{"formula": "lithium zinc aluminum telluride LiZn6Al17Te32", "sg": "P-4, tetragonal", "xc": "hybrid DFT (HSE06)", "volume [Å³/atom]": 31.2}
{"formula": "titanium cobalt boride TiCoB3", "sg": "Cmcm, orthorhombic", "xc": "DFT (r2SCAN)", "volume [Å³/atom]": 8.2}
{"formula": "calcium aluminum tantalum oxide Ca2AlTaO6", "sg": "R-3, rhombohedral", "xc": "DFT (r2SCAN)", "volume [Å³/atom]": 11.1}
{"formula": "potassium tin selenide K4SnSe4", "sg": "P-43n, cubic", "xc": "r²SCAN+rVV10", "volume [Å³/atom]": 33.7}